Calculated properties

AlB2-type MgB₂ (P6/mmm, No. 191) was studied in DFT-r2SCAN, where its calculated band gap equals 0.00 eV. As measured, it has a band gap of 0 eV (a metal, no gap).

orthorhombic Ni₄Si₃ (Cmcm, No. 63) was studied in DFT-r2SCAN, where its calculated band gap equals 0.00 eV.